- a-InGaZnO<sub>4</sub> (low density, 5.24 g/cc), Ga atom (neighbours O at 1.82, 1.85, 1.86 and 1.91 Å; nearest metal Ga at 2.76 Å; 1.93 Å from the defect) at an O vacancy (charge +2; the missing O was bonded to 1 In and 2 Ga; nearest metals Ga at 1.9 Å, Ga at 2.2 Å, In at 2.7 Å, Ga at 3.2 Å and Zn at 3.5 Å): r²SCAN ΔSCF (remark: not checked against measurements; a learned potential made the glass; without the cell's charged background, about 0.2 eV higher per unit of positive charge) Ga 2p core-level binding energy shift relative to the Ga average in the defect-free film 0.85 eV
- amorphous In-Ga-Zn-O (In:Ga:Zn = 1:3:2), Ga atom (with a share of the trapped electrons; neighbours O at 1.85, 1.89 and 1.92 Å; nearest metal Ga at 2.51 Å; 1.54 Å from the defect) at an O vacancy (charge 0; the missing O was bonded to 1 In and 2 Ga; nearest metals Ga at 1.5 Å, Ga at 1.6 Å, In at 2.7 Å, Zn at 3.3 Å and In at 3.5 Å): HSE06 ΔSCF on r²SCAN geometries (remark: not checked against measurements; a learned potential made the glass) Ga 2p core-level binding energy shift relative to the Ga average in the defect-free film -0.33 eV
- beta-Ga2O3 in C2/m, As on O's site, charge +1, on the O site with 3 Ga at 1.84 to 1.94 Å, atom: Ga with 3 O at 1.85 to 1.90 Å and 1 As at 2.29 Å, 2.3 Å from the defect: PBEsol ΔSCF on r²SCAN geometries (remark: such values missed their lab check, which had only other elements) gallium 2p core-electron binding energy minus its value at the same site in the defect-free lattice 0.34 eV, Ga 2p core-level binding energy shift relative to the average over Ga sites in the perfect crystal 0.28 eV
- GaN, Ru substitutional on Ga (Ru<sub>Ga</sub>), charge +1, atom: Ga with 4 N at 1.93 to 1.98 Å, 3.2 Å from the defect: HSE06 ΔSCF on r²SCAN geometries (remark: such values missed their lab check, which had only other elements) Ga 2p core-level binding energy shift from the defect-free crystal 0.42 eV
- amorphous Ga-Zn mixed oxide with a molar Ga-to-Zn ratio of 1:1, Ga atom (with a share of the trapped electrons; neighbours O at 1.82, 1.88 and 1.91 Å; nearest metal Zn at 2.57 Å; 1.77 Å from the defect) at an O vacancy (charge 0; the missing O was bonded to 2 Ga and 2 Zn; nearest metals Zn at 1.7 Å, Ga at 1.8 Å, Ga at 1.8 Å, Zn at 2.6 Å and Zn at 3.1 Å): r²SCAN ΔSCF (remark: not checked against measurements; a learned potential made the glass) Ga 2p core-level binding energy shift relative to the Ga average in the defect-free film -0.46 eV
- amorphous In-Ga-Zn-O (In:Ga:Zn = 1:1:2), Ga atom (neighbours O at 1.87, 1.95, 1.95 and 1.98 Å; H at 1.72 Å; nearest metal Zn at 2.90 Å; 1.72 Å from the defect) at interstitial H (charge -1; as H on metal; nearest metals Ga at 1.7 Å, In at 1.9 Å, Zn at 2.7 Å, In at 3.1 Å and Zn at 3.2 Å): r²SCAN ΔSCF (remark: not checked against measurements; a learned potential made the glass; usually not the lowest form at this charge; without the cell's charged background, about 0.2 eV higher per unit of positive charge) Ga 2p core-level binding energy shift relative to the Ga average in the defect-free film 0.01 eV
- amorphous Ga-Zn mixed oxide with a molar Ga-to-Zn ratio of 2:1, Ga atom (with a share of the trapped electrons; neighbours O at 1.87, 1.89 and 1.97 Å; nearest metal Ga at 2.38 Å; 3.97 Å from the defect) at interstitial H (charge -1; as a hydroxyl; nearest metals Ga at 2.4 Å, Ga at 2.4 Å, Ga at 2.5 Å, Ga at 2.5 Å and Ga at 2.6 Å): LAK ΔSCF on r²SCAN geometries (remark: not checked against measurements; a learned potential made the glass; metals trap two of the electrons, and in HSE06 such forms are almost never as stable as charge +1; without the cell's charged background, about 0.2 eV higher per unit of positive charge) Ga 2p core-level binding energy shift relative to the Ga average in the defect-free film -0.43 eV
- amorphous In-Ga-Zn oxide (In:Ga:Zn = 2:1:1), metal atom (of those within 4 Å) whose 1s level changes most at interstitial H (charge +1): LAK ΔSCF on r²SCAN geometries (remark: not checked against measurements; a learned potential made the glass; without the cell's charged background, about 0.2 eV higher per unit of positive charge) average Ga 2p chemical shift at 4 gallium sites from the mean gallium binding energy in the defect-free film 0.28 eV, minimum Ga 2p core-level binding-energy shift over 4 Ga sites (relative to the Ga mean in the defect-free film) 0.11 eV, maximum ΔE<sub>B</sub>(Ga 2p) over 4 Ga-occupied sites, referenced to the mean for Ga in the defect-free film 0.50 eV
- all-amorphous Al<sub>2</sub>O<sub>3</sub>-on-InGaZn<sub>4</sub>O<sub>7</sub> stack, Ga atom (bonded to 3 O at 1.86 to 1.89 Å and 1 N at 1.88 Å; bonded to the added N; 0.4 Å into the amorphous Al2O3 from the interface) at an O vacancy with added NH (charge 0; at the interface) in a stack: HSE06 ΔSCF (remark: atoms' shifts narrowly missed their lab check; one small model of the interface; includes a wider rearrangement of the stack; atoms move off their sites) Ga 2p binding energy shift with respect to the same atom without the defect -0.81 eV